Within PBEsol ΔSCF on r²SCAN+rVV10 geometries, a C atom (bonded to 2 C and N) of intact adsorbed aniline on a-Al2O3 (7.2 F/nm²) (surface concentration Γ = 0.90 nm⁻²) (remark: not checked against measurements; one small patch, and a learned potential made the glass; the surface is metastable, as it has a lower form; a bond of the surface opens) is found to have a C 1s binding energy minus that of C attached to N and 2 C in gas-phase C₆H₅NH₂ of 0.86 eV.
Within PBEsol ΔSCF on r²SCAN+rVV10 geometries, a C atom (bonded to 3 H and C; one of 3 alike) of intact adsorbed Y(MeCp)3 on α-cristobalite SiO2(101) with 4.9 single silanols per nm² (coverage 0.61 per nm²) (remark: not checked against measurements) is found to have a core-level C 1s binding-energy shift (relative to C bonded to 3 H and C in gaseous Y(MeCp)3) of -0.46 eV.
Within r²SCAN ΔSCF on r²SCAN+rVV10 geometries, a C atom (bonded to H, N and 2 C; C-N 1.48 Å, C-C 1.52 to 1.53 Å) of intact adsorbed SiH3(NiPr2) on adsorbate-free Ru(0001) (surface concentration Γ = 0.99 nm⁻²) (remark: not checked against measurements; at best metastable, as a reacted form is lower) is found to have a core-level C 1s binding-energy shift (relative to C bonded to H, N and 2 C in gaseous SiH3(NiPr2), after adding the adsorbate-free surface's work function) of -0.95 eV, an initial-state part of the C 1s shift (relative to C bonded to H, N and 2 C in gaseous SiH3(NiPr2), after adding the adsorbate-free surface's work function) of 1.25 eV and a final-state (screening) part of the C 1s shift (relative to C bonded to H, N and 2 C in gaseous SiH3(NiPr2), after adding the adsorbate-free surface's work function) of -2.20 eV.
A carbon–nitrogen defect pair (C_{O}–N_{O}) in baddeleyite-type hafnia (charge +3, on the O site with 3 Hf at 2.04 to 2.14 Å, atom: C with 1 N at 1.18 Å and 2 Hf at 2.41 to 2.47 Å, part of the defect) was studied in PBEsol ΔSCF on r²SCAN geometries (remark: such values missed their lab check), where its C 1s core-level binding energy shift relative to interstitial C in charge state +4 equals -4.75 eV.
Within PBEsol ΔSCF on r²SCAN+rVV10 geometries, a C atom (bonded to 2 H and C, and to 3 Mo of the surface) of intact adsorbed C2H4 on 0.5 ML O(3-fold hollow)/Mo(110)-(2×1) (surface concentration Γ = 0.89 nm⁻²) (remark: not checked against measurements; a bond of the surface opens) is found to have a C 1s core-level shift relative to C bonded to 2 H and one C in gas-phase C2H4 after adding the work function of the adsorbate-free surface of -1.62 eV.